[r2SCAN] HfZr7 (P-6m2, no. 187), (11-20) surface: surface formation energy = 1.8 J/m²
[r2SCAN] O9Sr3W2 (C2/c, no. 15), (10-2) surface: surface formation energy = 0.7 J/m²